1. Ti3AuAl2 (110) surface (space group P4/mmm), 8.0 Å film: DFT (r2SCAN) DOS within ~0.2 eV of E_F 1.158 states/eV per atom
2. Zr3O, (10-10) slab, about 8 Å thick, with S for the outermost O: DFT (LDA) DOS within ~0.2 eV of E_F 0.741 states/eV per atom
3. CrRh3 (111) surface (space group Pm-3m), 6.5 Å film: DFT (r2SCAN) DOS within ~0.2 eV of E_F 1.206 states/eV per atom, spin polarization ratio near the Fermi energy 20.29 %, largest atomic spin magnetic moment 3.342 Bohr magnetons
4. Hf3NbAl2C2 (space group P3m1): hybrid DFT (HSE06) DOS within ~0.2 eV of E_F 0.238 states/eV per atom
5. PtGaAl4 (110) surface (space group I41/amd), 10.5 Å film: DFT (PBEsol) DOS within ~0.2 eV of E_F 0.332 states/eV per atom
6. Fe2Pt3 (100) surface (space group Fdd2), 9.2 Å film: HSEsol DOS within ~0.2 eV of E_F 0.328 states/eV per atom, spin polarization ratio near the Fermi energy -23.79 %, largest atomic spin magnetic moment 3.639 Bohr magnetons
7. TiGe (001) surface (space group Cmcm), 5.5 Å film: r2SCAN+SOC DOS within ~0.2 eV of E_F 0.374 states/eV per atom
8. Y3Au4Ga2 (space group C2/m): DFT (PBEsol) DOS within ~0.2 eV of E_F 0.488 states/eV per atom
9. CuGe2P3 (100) surface (space group Imm2), 7.6 Å film: rev-vdW-DF2 DOS within ~0.2 eV of E_F 0.194 states/eV per atom
10. Zr2WVC4, (11-20) film, about 8 Å thick, with Ta for the outermost Zr: hybrid DFT (HSE06) (remark: doubtful: the cells may differ in a second way, such as a distortion that only some of them made, so their differences needn't come from the stated change) DOS within ~0.2 eV of E_F 0.214 states/eV per atom
11. SrScAs (space group P4/nmm), (100) surface, 6.4 Å film: MS-B86bl DOS within ~0.2 eV of E_F 0.741 states/eV per atom
12. HfPt2Au (110) surface (space group P4/mmm), 9.7 Å film: DFT (r2SCAN) DOS within ~0.2 eV of E_F 0.379 states/eV per atom
13. Ti5AlPb2 (space group I4/mcm), (101) surface, 9.3 Å film: DFT (r2SCAN) DOS within ~0.2 eV of E_F 1.213 states/eV per atom
14. TaCo8 (space group I4/mmm): hybrid DFT (HSE06) DOS within ~0.2 eV of E_F 0.387 states/eV per atom, spin polarization ratio near the Fermi energy -0.10 %, largest atomic spin magnetic moment 1.960 Bohr magnetons
15. Co2PtAl3, (110) film, about 8 Å thick (on the ordered crystal's own axes), with Si for the outermost Al: hybrid DFT (HSE06) DOS within ~0.2 eV of E_F 0.170 states/eV per atom, spin polarization ratio near the Fermi energy 46.26 %, largest atomic spin magnetic moment 1.390 Bohr magnetons
16. Hf5SnSb2 (101) surface (space group I4/mcm), 7.5 Å film: DFT (r2SCAN) DOS within ~0.2 eV of E_F 0.896 states/eV per atom